amorphous SiO2, one Cl2 molecule; transition-state theory on r²SCAN+rVV10 (remark: not checked against measurements; a learned potential made the glass; may hold only below about 10^2 Pa; uncertain by an order of magnitude or more; a real film may be far more permeable); log₁₀[P/(mol m⁻¹ s⁻¹ Pa⁻¹)] for the dilute gas at 25 °C, 5-cell median: -37.6
a-SiO_x with x = 1.5 (simulation cell: Si$_{44}$O$_{66}$), one H2O molecule, single-cell bottleneck in a ring containing 6 silicon and 6 oxygen atoms, center-to-nearest-atom distance 2.13 Å in the pristine glass, closest approach 1.79 Å between H and O; transition-state theory on r²SCAN+rVV10 (remark: not checked against measurements; the glass is a bond-switching model; uncertain by an order of magnitude or more; a real film may be far more permeable); log10(P in mol/m/s/Pa) for the given cell, dilute-gas regime, 200 °C: -23.4; log10(P in mol/m/s/Pa) for the given cell, dilute-gas regime, 400 °C: -21.0; log10(P in mol/m/s/Pa) for the given cell, dilute-gas regime, 900 °C: -18.4
methylated silica glass (SiCOH) with three Si atoms per methyl group (simulation cell Si$_{30}$C$_{10}$O$_{55}$H$_{30}$), one H2O molecule, at the migration bottleneck of one glass model, centred 1.86 Å from the nearest atom before gas insertion, tightest contact 1.91 Å from guest H to host O; transition-state theory on r²SCAN+rVV10 (remark: not checked against measurements; the glass is a bond-switching model; uncertain by an order of magnitude or more; a real film may be far more permeable); log10(P in mol/m/s/Pa) for the given cell, dilute-gas regime, 200 °C: -12.9; log10(P in mol/m/s/Pa) for the given cell, dilute-gas regime, 400 °C: -13.3
porous OSG low-k dielectric (SiCOH) with Si:CH3 = 3:2 (represented by Si$_{27}$C$_{18}$O$_{45}$H$_{54}$), one H2 molecule, at the bottleneck in one periodic cell, closest contact 2.72 Å between H of the gas and H of the glass, opening centred 2.77 Å from the nearest atom of the undisturbed structure; transition-state theory on r²SCAN+rVV10 (remark: not checked against measurements; the glass is a bond-switching model; may be far too high, as there is hardly a barrier; the top is approximate, as no saddle converged; uncertain by an order of magnitude or more; a real film may be far more permeable); log10(P in mol/m/s/Pa) for the given cell, dilute-gas regime, 25 °C: -11.4; log10(P in mol/m/s/Pa) for the given cell, dilute-gas regime, 200 °C: -11.3; log10(P in mol/m/s/Pa) for the given cell, dilute-gas regime, 400 °C: -11.2
a-C:H with a hydrogen content of 36 at.% (simulation cell C$_{96}$H$_{54}$), one CH4 molecule, at the bottleneck in one periodic cell, closest contact 1.38 Å between H of the gas and H of the glass, opening centred 1.52 Å from the nearest atom of the undisturbed structure; transition-state theory on r²SCAN+rVV10 (remark: not checked against measurements; the glass is a bond-switching model; uncertain by an order of magnitude or more; a real film may be far more permeable); log10(P in mol/m/s/Pa) for the given cell, dilute-gas regime, 25 °C: -81.2; log10(P in mol/m/s/Pa) for the given cell, dilute-gas regime, 200 °C: -57.1; log10(P in mol/m/s/Pa) for the given cell, dilute-gas regime, 400 °C: -44.9
non-crystalline SiOCN with 11 atom % H (represented by Si$_{40}$O$_{40}$N$_{18}$C$_{10}$H$_{14}$), one triplet O2 molecule, at one cell's bottleneck, in a ring of 11 Si, 1 C, 3 N and 7 O atoms, centred 2.2 Å from the nearest atom of the undisturbed glass, closest contact O to H 2.36 Å; transition-state theory on r²SCAN+rVV10 (remark: not checked against measurements; the glass is a bond-switching model; the search can miss sites where the gas takes an electron or reacts; uncertain by an order of magnitude or more; a real film may be far more permeable); log10(P in mol/m/s/Pa) for the given cell, dilute-gas regime, 25 °C: -15.5; log10(P in mol/m/s/Pa) for the given cell, dilute-gas regime, 200 °C: -15.2; log10(P in mol/m/s/Pa) for the given cell, dilute-gas regime, 400 °C: -15.0
Si$_{44}$N$_{62}$H$_{26}$ supercell representing amorphous SiN:H with 20 at% H, one NH3 molecule; transition-state theory on r²SCAN on r²SCAN+rVV10 geometries (remark: not checked against measurements; the glass is a bond-switching model; may hold only below about 10^0 Pa; for the intact gas, which may also react with the glass; uncertain by an order of magnitude or more; a real film may be far more permeable; in some cells a lower path may be missing); log₁₀[P/(mol m⁻¹ s⁻¹ Pa⁻¹)] for the dilute gas at 25 °C, 5-cell median: -52.1
organosilicate glass (SiCOH) with CH2 as a quarter of its bridges (modelled as Si32C16O48H32), one Cl2 molecule; transition-state theory on rev-vdW-DF2 on r²SCAN+rVV10 geometries (remark: not checked against measurements; the glass is a bond-switching model; may hold only below about 10^4 Pa; for the intact gas, which may also react with the glass; may be too low, as a cell with no path isn't counted; uncertain by an order of magnitude or more; a real film may be far more permeable; in some cells one of the path's saddles is unconfirmed, so the barrier may be too low); log₁₀[P/(mol m⁻¹ s⁻¹ Pa⁻¹)] for the dilute gas at 25 °C, 2-cell median: -55.7
BPSG with an atomic ratio B:P:Si = 3:2:14 (modeled as Si$_{28}$B$_6$P$_4$O$_{75}$), one Ar atom, at the bottleneck of one cell, ring of 7 Si, 1 B and 8 O atoms, centered 1.64 Å from the nearest atom of the unperturbed glass, shortest contact Ar–B 2.52 Å; transition-state theory on r²SCAN+rVV10 (remark: not checked against measurements; the glass is a bond-switching model; uncertain by an order of magnitude or more; a real film may be far more permeable); log10(P in mol/m/s/Pa) for the given cell, dilute-gas regime, 25 °C: -41.5; log10(P in mol/m/s/Pa) for the given cell, dilute-gas regime, 200 °C: -31.3; log10(P in mol/m/s/Pa) for the given cell, dilute-gas regime, 400 °C: -26.2; log10(P in mol/m/s/Pa) for the given cell, dilute-gas regime, 900 °C: -21.0
a-SiCN:H (21 at.% H, Si$_{46}$N$_{32}$C$_{26}$H$_{28}$), one HCl molecule; transition-state theory on rev-vdW-DF2 on r²SCAN+rVV10 geometries (remark: not checked against measurements; the glass is a bond-switching model; may hold only below about 10^2 Pa; for the intact gas, which may also react with the glass; may be too low, as a cell with no path isn't counted; uncertain by an order of magnitude or more; a real film may be far more permeable); log10 of the permeability in mol/(m s Pa) (dilute gas, 25 °C, median from one cell): -31.1
Si$_2$N$_2$O in the amorphous state, one triplet O2 molecule, at the bottleneck in one periodic cell, closest contact 2.14 Å between O of the gas and O of the glass, opening centred 1 Å from the nearest atom of the undisturbed structure; transition-state theory on r²SCAN+rVV10 (remark: not checked against measurements; a learned potential made the glass; the search can miss sites where the gas takes an electron or reacts; for the intact gas, which may also react with the glass; the gas reacts beyond the saddle; the gas is partly an ion, which semilocal DFT favours; another electronic state may be lower; uncertain by an order of magnitude or more; a real film may be far more permeable); log10(P in mol/m/s/Pa) for the given cell, dilute-gas regime, 25 °C: -105.9; log10(P in mol/m/s/Pa) for the given cell, dilute-gas regime, 200 °C: -72.5; log10(P in mol/m/s/Pa) for the given cell, dilute-gas regime, 400 °C: -55.5; log10(P in mol/m/s/Pa) for the given cell, dilute-gas regime, 900 °C: -38.3
glassy phosphosilicate network of composition Si$_{32}$P$_4$O$_{74}$ with 0.125 P atoms per Si, one HCl molecule; transition-state theory on PBE0-D3(BJ) on r²SCAN+rVV10 geometries (remark: not checked against measurements; the glass is a bond-switching model; may hold only below about 10^5 Pa; for the intact gas, which may also react with the glass; uncertain by an order of magnitude or more; a real film may be far more permeable; in some cells a lower path may be missing); log₁₀[P/(mol m⁻¹ s⁻¹ Pa⁻¹)] for the dilute gas at 25 °C, 5-cell median: -35.1
amorphous SiO$_2$ with one OH group per six Si atoms (Si$_{36}$O$_{75}$H$_6$ model), one HF molecule, single-cell bottleneck in a ring containing 9 silicon and 9 oxygen atoms, center-to-nearest-atom distance 2.63 Å in the pristine glass, closest approach 1.72 Å between H and O; transition-state theory on r²SCAN+rVV10 (remark: not checked against measurements; the glass is a bond-switching model; may hold only below about 10^1 Pa; a lower path may be missing; uncertain by an order of magnitude or more; a real film may be far more permeable); log10(P in mol/m/s/Pa) for the given cell, dilute-gas regime, 25 °C: -10.6
hydrogenated amorphous silicon carbonitride (SiCN:H) with 39% H (modelled as Si36N22C28H54), one Xe atom, at one cell's bottleneck, centred 2.03 Å from the nearest atom of the undisturbed glass, closest contact Xe to H 2.32 Å; transition-state theory on r²SCAN+rVV10 (remark: not checked against measurements; the glass is a bond-switching model; uncertain by an order of magnitude or more; a real film may be far more permeable); log10(P in mol/m/s/Pa) for the given cell, dilute-gas regime, 25 °C: -40.6; log10(P in mol/m/s/Pa) for the given cell, dilute-gas regime, 200 °C: -30.9; log10(P in mol/m/s/Pa) for the given cell, dilute-gas regime, 400 °C: -26.0
H-free amorphous silicon oxycarbide with 9 at.% C (Si$_{42}$C$_{10}$O$_{64}$ model), one Ar atom, one amorphous cell, at its Si12C1O11 ring bottleneck, nearest atom 2.79 Å from the center in the gas-free matrix, minimum penetrant–matrix distance Ar–O 2.88 Å; transition-state theory on r²SCAN+rVV10 (remark: not checked against measurements; the glass is a bond-switching model; may hold only below about 10^5 Pa; the top is approximate, as no saddle converged; uncertain by an order of magnitude or more; a real film may be far more permeable); log10(P in mol/m/s/Pa) for the given cell, dilute-gas regime, 25 °C: -13.4
a-Si:H (10% H, H$_{12}$Si$_{108}$ cell), one NH3 molecule, bottleneck of one simulation box, all-Si ring of size 12, nearest atom of the unperturbed glass 2.25 Å from the center, minimum guest–host separation r(H···H) = 1.79 Å; transition-state theory on r²SCAN+rVV10 (remark: not checked against measurements; a learned potential made the glass; bonds of the glass change; may hold only below about 10^-5 Pa; for the intact gas, which may also react with the glass; another electronic state may be lower; a lower path may be missing; uncertain by an order of magnitude or more; a real film may be far more permeable); log10(P in mol/m/s/Pa) for the given cell, dilute-gas regime, 25 °C: -61.3
carbon-doped oxide (SiCOH) with one CH3 per Si (amorphous Si$_{22}$C$_{22}$O$_{33}$H$_{66}$ model), one Xe atom, at the migration bottleneck of one glass model, centred 1.88 Å from the nearest atom before gas insertion, tightest contact 2.90 Å from guest Xe to host H; transition-state theory on r²SCAN+rVV10 (remark: not checked against measurements; the glass is a bond-switching model; what the saddle joins is unconfirmed; the barrier is only a lower bound for its path; one of the path's saddles is unconfirmed, so the barrier may be too low; uncertain by an order of magnitude or more; a real film may be far more permeable); log10(P in mol/m/s/Pa) for the given cell, dilute-gas regime, 25 °C: -21.7; log10(P in mol/m/s/Pa) for the given cell, dilute-gas regime, 200 °C: -18.9; log10(P in mol/m/s/Pa) for the given cell, dilute-gas regime, 400 °C: -17.4
hydrogenated amorphous silicon carbide (SiC:H) with 42% H (modelled as Si40C44H60), one N2 molecule; transition-state theory on r²SCAN on r²SCAN+rVV10 geometries (remark: not checked against measurements; the glass is a bond-switching model; uncertain by an order of magnitude or more; a real film may be far more permeable; in some cells the top is approximate, as no saddle converged); log₁₀[P/(mol m⁻¹ s⁻¹ Pa⁻¹)] for the dilute gas at 25 °C, 5-cell median: -54.0; log₁₀[P/(mol m⁻¹ s⁻¹ Pa⁻¹)] for the dilute gas at 200 °C, 5-cell median: -39.7; log₁₀[P/(mol m⁻¹ s⁻¹ Pa⁻¹)] for the dilute gas at 400 °C, 5-cell median: -32.4
non-crystalline SiBCN with 8 atom % H (represented by Si$_{28}$B$_{24}$N$_{54}$C$_8$H$_{10}$), one triplet O2 molecule; transition-state theory on rev-vdW-DF2 on r²SCAN+rVV10 geometries (remark: not checked against measurements; the glass is a bond-switching model; the search can miss sites where the gas takes an electron or reacts; for the intact gas, which may also react with the glass; may be too low, as a cell with no path isn't counted; uncertain by an order of magnitude or more; a real film may be far more permeable; in some cells another electronic state may be lower, or the gas reacts beyond the saddle, or counted from a lower form of the glass, or the gas is partly an ion, which semilocal DFT favours, or some of the gas's spin passes to the glass); log₁₀[P/(mol m⁻¹ s⁻¹ Pa⁻¹)] for the dilute gas at 200 °C, 4-cell median: -28.2; log₁₀[P/(mol m⁻¹ s⁻¹ Pa⁻¹)] for the dilute gas at 400 °C, 4-cell median: -24.3
amorphous fluorinated silicon oxide (SiOF) with 7 at.% fluorine (simulation cell Si$_{36}$F$_8$O$_{68}$), one He atom; transition-state theory on PBE0-D3(BJ) on r²SCAN+rVV10 geometries (remark: not checked against measurements; the glass is a bond-switching model; uncertain by an order of magnitude or more; a real film may be far more permeable); log₁₀[P/(mol m⁻¹ s⁻¹ Pa⁻¹)] for the dilute gas at 25 °C, 5-cell median: -16.0; log₁₀[P/(mol m⁻¹ s⁻¹ Pa⁻¹)] for the dilute gas at 200 °C, 5-cell median: -14.9; log₁₀[P/(mol m⁻¹ s⁻¹ Pa⁻¹)] for the dilute gas at 400 °C, 5-cell median: -14.3; log₁₀[P/(mol m⁻¹ s⁻¹ Pa⁻¹)] for the dilute gas at 900 °C, 5-cell median: -13.6